r²SCAN+U shifted to the HSE06 gap gives KMnH2BP2O9 in P21/c a long-wavelength index of refraction of 1.57, an electronic contribution to the dielectric constant of 2.46, a n at 589 nm of 1.58, a birefringence in the long-wavelength limit of 0.031, a birefringence Δn at 589 nm of 0.032 and an Abbe number of 79.
r2SCAN predicts that monoclinic NaLi2Np3Se6 in C2/m, monoclinic has a dNN(Li–Se) of 2.92 Å, a dNN(Np–Se) of 2.92 Å and a dNN(Na–Se) of 2.97 Å.
r2SCAN gives Cr2Ni9As in P-1 a ΔEf of 0.00 eV/atom.
r2SCAN predicts that Ni3CuGa2 in P4/mmm has a lightness (L*) of 79, a CIE 1976 a* coordinate of 0.00, a CIELAB b* (+ yellow, − blue) of 8 and a C* (CIELAB color) of 8.
r2SCAN predicts that ZrFe2Si2 in I4/mmm has a logarithmic derivative of the magnetic moment with respect to volume of 0.76 and a bulk modulus (K) of 160 GPa.
r2SCAN predicts that rhombohedral MgZn3(CO3)4 in R-3, rhombohedral has a G of 61.2 GPa, a Young's modulus E of 159 GPa, a Poisson's ratio of 0.30, a ρ of 4.10 g/cm³, a bulk modulus (K) of 126 GPa and a universal elastic anisotropy (AU) of 0.57.
r2SCAN gives Sc4Mg5Zr4 in I4/m a magnetization M of 0.25 μ_B/atom.
r²SCAN+rVV10 shifted to the HSE06 gap predicts that orthorhombic Y3GaTe6 in Cmc21, orthorhombic has a refractive index na at 589 nm of 3.62, a refractive index n along [010] at λ = 589 nm of 3.38 and a nc(589 nm) of 3.62.
r²SCAN+U gives trigonal BiNiPaO6 in P312, trigonal an average volume per atom of 13.0 Å³ per atom.
r²SCAN+U gives trigonal Sr3Mn2ScO9 in P-3m1, trigonal a Mn 3d orbital occupancy per atom of 4.8, an occupied Mn 3d band centre relative to EF of -3.81 eV, a Sc 3d orbital occupancy per atom of 1.3, an occupied Sc 3d band centre relative to EF of -2.88 eV, an O 2p orbital occupancy per atom of 5.1 and an occupied O 2p band centre relative to EF of -2.21 eV.
r²SCAN+rVV10 gives Bi2Te2Cl in C2/m a dNN(Bi–Te) of 2.97 Å and a dNN(Bi–Cl) of 3.06 Å.
r2SCAN predicts that Y2ZrNi9 in R-3m has an average volume per atom of 13.7 Å³ per atom.
r²SCAN+rVV10 gives monoclinic BiIrTe in P21/c, monoclinic a Bi 6s orbital occupancy per atom of 1.8, an occupied Bi 6s band centre relative to EF of -11.43 eV, a Bi 6p orbital occupancy per atom of 3.1, an occupied Bi 6p band centre relative to EF of -3.55 eV, an Ir 5d orbital occupancy per atom of 8.1 and an occupied Ir 5d band centre relative to EF of -3.12 eV.
r2SCAN gives Mg2PdAu6 in C2/m a ρλ along the worst axis of 13.7 ×10⁻¹⁶ Ω m².
r2SCAN predicts that orthorhombic FeSb4 in C2221, orthorhombic has a m*_DOS (electrons) of 3.0 m_0, a CB effective density of states at 300 K of 1.3e+20 per cm³, an E_CB2 − E_CB1 of 0.00 eV, a hole effective mass of 2.1 m_0, a hole DOS mass mdh of 4.9 m_0 and a NV (300 K) of 2.8e+20 per cm³.
r²SCAN shifted to the HSE06 gap predicts that briartite (Cu2FeGeS4) has a calculated onset–gap separation (E_onset − E_gap) of 0.39 eV, a direct absorption onset at α = 10 μm⁻¹ of 2.46 eV, an α_dir(589 nm) of 0.00 per μm and an ideal solar conversion efficiency of a 0.5 micron thick PV cell without phonon-assisted absorption of 13.1 %.
r2SCAN predicts that tetragonal Co2Rh4GaAl in P4/mmm, tetragonal has a ρλ along the worst axis of 25.9 ×10⁻¹⁶ Ω m² and a current spin polarization of 91 %.
r2SCAN predicts that orthorhombic KAu3Sn3 in Pmmn, orthorhombic has a reflectance (λ = 450 nm) of 64 %, a reflectance (λ = 550 nm) of 63 %, a reflectance (λ = 633 nm) of 66 % and a reflectance (λ = 650 nm) of 66 %.
r2SCAN gives hexagonal Th2NbB6C3 in P6/mmm, hexagonal an occupied B 2p band centre relative to EF of -5.15 eV, a C 2p orbital occupancy per atom of 3.2 and an occupied C 2p band centre relative to EF of -4.69 eV.
r2SCAN gives Cu2Ge in P-62m an average volume of copper atoms by Bader partitioning of 12.0 Å3 and an average volume of germanium atoms by Bader partitioning of 15.4 Å3.
r2SCAN gives tetragonal Sc5AuGa2 in I4/mcm, tetragonal a real permittivity ε′ at 633 nm of -5.0 and an imaginary permittivity ε″ at 633 nm of 12.
r²SCAN+rVV10 gives rhombohedral Li2PbCdBr6 in R3, rhombohedral a m*_DOS (electrons) of 1.6 m_0, a CB effective density of states at 300 K of 5.1e+19 per cm³, an E_CB2 − E_CB1 of 0.84 eV, a hole effective mass of 2.1 m_0, a hole DOS mass mdh of 7.0 m_0 and a NV (300 K) of 4.7e+20 per cm³.
r2SCAN predicts that ScMnAl in Imma has a bulk modulus B of 80 GPa.
r2SCAN predicts that La5Fe2Cu in I4/mcm has a Cu 3d orbital occupancy per atom of 9.7 and an occupied Cu 3d band centre relative to EF of -3.01 eV.